Compound  Symmetry  Theory  Extinction coefficient κ of the film at a wavelength of 365 nm  n (film, λ = 365 nm)
Mg4V2O9  P-3c1  r²SCAN+U with the gap of HSE06, with independent particles  0.01  2.61